DFT results

ωB97M-V/SMD//B3LYP-D4 run on first intermediate in the aqueous cleavage of the Si-H bond of SiH(GeH3)2-H (a cluster model of SiGe) by OH⁻ with N(CH3)4⁺, 3 further explicit waters, etchant at 1 mol/L, its parts already together, associative path; at this point: adduct finished: bond order (Wiberg) of the Si–H linkage to the departing fragment = 0.90, intrinsic atomic orbital (IAO) charge on the Si center = 0.68 e, charge of the departing H atom in the intrinsic atomic orbital basis = -0.17 e, Wiberg bond index of the newly formed Si–O bond = 0.48
ωB97M-V/SMD//B3LYP-D4 run on second transition state in the aqueous oxidation of the Si-H bond of Si(OSiH3)2(SiH3)-H (a cluster model of silicon's native oxide) by H2SO5, 3 further explicit waters, etchant at 1 mol/L, its parts already together, multistep oxidation; at this point: H-O forms, Si-H breaks, O-O breaks and 3 H transfers finished: bond order (Wiberg) of the Si–H linkage to the departing fragment = 0.60, intrinsic atomic orbital (IAO) charge on the Si center = 1.26 e, charge of the departing H atom in the intrinsic atomic orbital basis = -0.21 e
ωB97M-V/SMD//B3LYP-D4 run on the intermediate in the aqueous oxidation of the Si-H bond of Si(GeH3)3-H (a cluster model of SiGe) by H2O2 with F⁻, 3 further explicit waters, etchant at 1 mol/L, its parts already together, multistep oxidation; at this point: adduct finished: bond order (Wiberg) of the Si–H linkage to the departing fragment = 0.90, intrinsic atomic orbital (IAO) charge on the Si center = 0.48 e, charge of the departing H atom in the intrinsic atomic orbital basis = -0.15 e, Wiberg bond index of the newly formed Si–F bond = 0.29
ωB97M-V/SMD//B3LYP-D4 run on first transition state in the aqueous cleavage of the Si-H bond of Si(SiH3)3-H (a cluster model of silicon) by HF2⁻, no further explicit waters, etchant at 1 mol/L, associative path; at this point: Si-F forms finished: bond order (Wiberg) of the Si–H linkage to the departing fragment = 0.87, intrinsic atomic orbital (IAO) charge on the Si center = 0.45 e, charge of the departing H atom in the intrinsic atomic orbital basis = -0.17 e, WBI(Si–F, forming) = 0.34
ωB97M-V/SMD//B3LYP-D4 run on the second transition state in the aqueous cleavage of the Si-H bond of Si(SiH3)3-H (a cluster model of silicon) by OH⁻, no further explicit waters, etchant at 1 mol/L, associative path; at this point: Si-H breaks and H transfer finished: bond order (Wiberg) of the Si–H linkage to the departing fragment = 0.16, intrinsic atomic orbital (IAO) charge on the Si center = 0.49 e, charge of the departing H atom in the intrinsic atomic orbital basis = -0.63 e
ωB97M-V/SMD//B3LYP-D4 run on intermediate in the aqueous oxidation of the Si-H bond of Si(GeH3)(SiH3)2-H (a cluster model of SiGe) by H2O2, 3 further explicit waters, etchant at 1 mol/L, multistep oxidation; at this point: adduct finished: bond order (Wiberg) of the Si–H linkage to the departing fragment = 0.90, intrinsic atomic orbital (IAO) charge on the Si center = 0.34 e, charge of the departing H atom in the intrinsic atomic orbital basis = -0.15 e, Wiberg bond index of the newly formed Si–O bond = 0.33
ωB97M-V/SMD//B3LYP-D4 run on the intermediate in the aqueous cleavage of the Si-H bond of SiH(SiH3)2-H (a cluster model of silicon) by HF, 2 further explicit waters, etchant at 1 mol/L, associative path; at this point: adduct finished: bond order (Wiberg) of the Si–H linkage to the departing fragment = 0.85, intrinsic atomic orbital (IAO) charge on the Si center = 0.60 e, charge of the departing H atom in the intrinsic atomic orbital basis = -0.20 e, Wiberg bond index of the newly formed Si–F bond = 0.35